{"compound": "diffusion of the pair of substitutional Si and a vacancy on Ni sites along the Σ7 (321)[-111] symmetric tilt grain boundary in CsCl-type NiAl", "method": "DFT-r2SCAN", "remark": "not checked against measurements; the defect's lowest form includes an antisite, and might come apart", "segregation energy from the same defect in bulk NiAl (negative if bound) [eV]": -1.19}